First-principles data

| Compound | System | Theory | Remark | Result |
|---|---|---|---|---|
| clean TiN(100) surface | reaction [C5H4N]* + Mo(cht)(CO)3 → [C5H4N]Mo(cht)(CO)2* + CO (Mo(cht)(CO)3 = tricarbonyl(cycloheptatriene)molybdenum) at a full inhibitor layer of pyridine (bound by pyridine → C5H4N* + ½ H2; 4.5 per nm²), less one molecule per cell,, 1.78 nm² periodic slab model | r2SCAN+rVV10 | not checked against measurements; a spectator ligand has slipped on or left its metal | energy of the transition state with respect to the separated reactants 2.14 eV; E(separated products) − E(separated reactants) 1.86 eV |
| bare Ru(0001) | reaction [C6H5S]* + Hf(NMe2)4 → NMe2* + [C6H5S]Hf(NMe2)3* (Hf(NMe2)4 = tetrakis(dimethylamido)hafnium) at a full inhibitor layer of benzenethiol (bound by PhSH → C6H5S* + ½ H2; 1.9 per nm²), 1.57 nm² cell | r2SCAN+rVV10 | not checked against measurements; from a constrained structure, not a true saddle | energy of the transition state with respect to the separated reactants 0.58 eV; E_TS − E_IS, with the adsorbed state as initial state (IS) 1.48 eV |
| methylated a-SiO2 representing SiOCH, with surface densities of 2.8 nm⁻² for Si-CH3 and 1.4 nm⁻² for OH | reaction O-H* + Al(iBu)3 → O-Al(iBu)2* + isobutane (Al(iBu)3 = triisobutylaluminium) at a full inhibitor layer of (dimethylamino)trimethylsilane (bound by SiMe3(NMe2) + H* → SiC3H9* + C2H7N; 0.7 per nm²), 1.45 nm² periodic slab model | ωB97M-V//r2SCAN+rVV10 | not checked against measurements; one patch of a glass that a learned potential made; the slab may have a lower form | energy of the transition state with respect to the separated reactants 0.62 eV; E_TS − E_IS, with the adsorbed state as initial state (IS) 1.59 eV; change in transition-state energy on inhibition, inhibited minus uninhibited, most favourable site on each surface 1.56 eV; ΔE_r for forming the adsorbed products from the non-interacting reactants -1.88 eV; E(separated products) − E(separated reactants) -1.49 eV |
| amorphous HfO2 with 6.7 OH per 100 Å² of surface | reaction HfCl4 → HfCl3* + Cl* at a full inhibitor layer of 1,2,4-triazole (bound by triazole + OH* → C2H2N3* + H2O; 4.2 per nm²), 1.19 nm² periodic slab model | r2SCAN+rVV10 | not checked against measurements; one patch of a glass that a learned potential made | energy of the transition state with respect to the separated reactants 0.72 eV; E_TS − E_IS, with the adsorbed state as initial state (IS) 2.12 eV; change in transition-state energy on inhibition, inhibited minus uninhibited, most favourable site on each surface 3.00 eV; ΔE_r for forming the adsorbed products from the non-interacting reactants -0.23 eV |
| bare (110) face of tungsten | reaction Mo(MeCp)(CO)2(NO) → O* + C8H7MoNO2* (Mo(MeCp)(CO)2(NO) = dicarbonyl(methylcyclopentadienyl)(nitrosyl)molybdenum) at a full inhibitor layer of butanethiol (bound by BuSH → C4H9S* + ½ H2; 6.1 per nm²), 1.48 nm² periodic slab model | r2SCAN+rVV10 | not checked against measurements; a structure isn't fully relaxed; from a constrained structure, not a true saddle; the inhibitors move aside, over an unknown barrier | energy of the transition state with respect to the separated reactants 4.25 eV; E_TS − E_IS, with the adsorbed state as initial state (IS) 4.67 eV |
| bare (111) face of copper | reaction C8H18O3P* + H2O → OctPO3H2 + OH* at a full inhibitor layer of octylphosphonic acid (bound by OctPO3H2 → PC8H18O3* + ½ H2; 5.4 per nm²), 1.48 nm² periodic slab model | rev-vdW-DF2//r2SCAN+rVV10 | r2SCAN+rVV10 missed its lab check on layers' densities and losses; a higher saddle may lie on the way; an unconfirmed saddle; other bonds change too | energy of the transition state with respect to the separated reactants 0.56 eV |